formula	space group	functional	remark	E_f [eV atom⁻¹]
Ti₂N₂O	Cmc2₁, #36	DFT (PBE)	doubtful: it includes the strain energy of another functional's geometry	-1.85